First-principles data

We ran rev-vdW-DF2 on an ordered monolayer of the phosphonic acid C6H7O3P (R-PO(OH)2 → RPO3H* + H*, R = phenyl, H* on a surface anion) on bare (001) surface of the monoclinic polymorph of ZrO$_{2}$ (Γ = 2.48 molecules nm⁻², 2/cell) (remark: this kind of calculation missed its lab check; such tilts were far too large; protons moved, so the layer isn't quite the equation's product; includes a rearrangement of the surface) and found that its average tail tilt angle from the surface normal is 22 degrees.